Simulation summary

Q: What does r²SCAN give for UNpMnFe in F-43m, cubic?
A: The distance between the nearest neptunium and iron atoms is 2.77 angstrom, the distance between the nearest uranium and manganese atoms is 2.77 angstrom and the distance between the nearest uranium and neptunium atoms is 2.77 angstrom.

Q: What does r²SCAN give for CaMgAg2 in R-3m, rhombohedral?
A: The distance between the nearest magnesium and silver atoms is 2.83 angstrom and the distance between the nearest calcium and silver atoms is 3.02 angstrom.

Task: estimate the r2SCAN+rVV10 result for Na2TlScBr6 in R3, rhombohedral.
Answer: distance between the nearest scandium and bromine atoms 2.65 angstrom, distance between the nearest sodium and bromine atoms 2.87 angstrom and distance between the nearest thallium and bromine atoms 3.15 angstrom

Task: estimate the r²SCAN result for ScFeZn4 in F-43m.
Answer: smallest zinc–zinc separation d_min 2.49 angstrom, distance between the nearest iron and zinc atoms 2.93 angstrom and distance between the nearest scandium and zinc atoms 2.93 angstrom

Task: estimate the r2SCAN+U result for K4SrNp3O12 in Im-3m, cubic.
Answer: distance between the nearest neptunium and oxygen atoms 1.91 angstrom, distance between the nearest strontium and oxygen atoms 2.41 angstrom and distance between the nearest potassium and oxygen atoms 3.05 angstrom

Task: estimate the r2SCAN+rVV10 result for SbN2Te2 in C2/m, monoclinic.
Answer: smallest nitrogen–nitrogen separation d_min 1.09 angstrom and distance between the nearest antimony and tellurium atoms 2.98 angstrom

Task: estimate the r²SCAN result for La2Ni4ZnP3 in P-4m2.
Answer: distance between the nearest nickel and phosphorus atoms 2.34 angstrom, distance between the nearest nickel and zinc atoms 2.35 angstrom and distance between the nearest lanthanum and nickel atoms 3.07 angstrom

Task: estimate the r²SCAN result for Ti3MnGa2C2 in P3m1, trigonal.
Answer: distance between the nearest manganese and carbon atoms 2.00 angstrom, distance between the nearest titanium and carbon atoms 2.10 angstrom, distance between the nearest manganese and gallium atoms 2.70 angstrom and distance between the nearest titanium and gallium atoms 2.79 angstrom

Task: estimate the r²SCAN result for Dy3CoAlS7 in P63, hexagonal.
Answer: distance between the nearest aluminum and sulfur atoms 2.23 angstrom, distance between the nearest cobalt and sulfur atoms 2.43 angstrom and distance between the nearest dysprosium and sulfur atoms 2.74 angstrom

Task: estimate the r2SCAN+rVV10 result for CsInGeCl6 in P312.
Answer: distance between the nearest indium and chlorine atoms 2.53 angstrom, distance between the nearest germanium and chlorine atoms 2.67 angstrom and distance between the nearest cesium and chlorine atoms 3.43 angstrom

Q: What does r2SCAN+rVV10 give for TlHoTe2 in R-3m, rhombohedral?
A: The distance between the nearest holmium and tellurium atoms is 3.07 angstrom and the distance between the nearest thallium and tellurium atoms is 3.43 angstrom.

Q: What does r2SCAN+U+rVV10 give for KPuVCl6 in P-31c, trigonal?
A: The distance between the nearest vanadium and chlorine atoms is 2.50 angstrom, the distance between the nearest plutonium and chlorine atoms is 2.73 angstrom and the distance between the nearest potassium and chlorine atoms is 3.07 angstrom.